Computed values

HSE06 gives the (100) Al1 Cu2 In1 Te4 surface (I-42m) (12.2 Å thick film) an average nearest-neighbor distance of 2.608 Å, a separation of the film's two opposite outermost atomic planes of 12.03 Å and a separation of the closest pair of atoms of 2.529 Å.

r2SCAN+D3(BJ) gives a 2D sheet of Re1 Se4 W1 (Pmmn) (1L nanosheet) an average nearest-neighbor distance of 2.508 Å, a thickness excluding van der Waals radii of 3.560 Å, a unit-cell edge length a of 3.232 Å and a unit cell dimension b of 5.761 Å.

PBEsol predicts that the (100) Fe4 Si2 Y1 surface (P4_2/mnm) (7.0 Å thick film) has an average nearest-neighbor distance of 2.355 Å, a separation of the film's two opposite outermost atomic planes of 6.615 Å and a separation of the closest pair of atoms of 2.241 Å.

r²SCAN predicts that the (010) surface of Ag2GaS3 (Cc) (17.9 Å film) has an average nearest-neighbor distance of 2.321 Å, a separation of the film's two opposite outermost atomic planes of 16.69 Å and a separation of the closest pair of atoms of 2.183 Å.

r²SCAN gives the (110) Hf1 Sc1 Zn2 surface (P4/mmm) (9.2 Å thick film) an average nearest-neighbor distance of 2.798 Å, a separation of the film's two opposite outermost atomic planes of 7.361 Å and a separation of the closest pair of atoms of 2.757 Å.

r²SCAN gives the (10-11) surface of V4Cr2Mn3 (P-3m1) (12.6 Å film) an average nearest-neighbor distance of 2.359 Å, a separation of the film's two opposite outermost atomic planes of 11.76 Å and a separation of the closest pair of atoms of 2.207 Å.

PBEsol predicts that the (100) In8 Zn1 surface (I4/mmm) (9.9 Å thick film) has an average nearest-neighbor distance of 3.038 Å, a separation of the film's two opposite outermost atomic planes of 8.302 Å and a separation of the closest pair of atoms of 2.930 Å.

r²SCAN predicts that the (110) Co2 Mn1 Ta1 surface (Fm-3m) (6.2 Å thick film) has an average nearest-neighbor distance of 2.495 Å, a separation of the film's two opposite outermost atomic planes of 4.370 Å and a separation of the closest pair of atoms of 2.427 Å.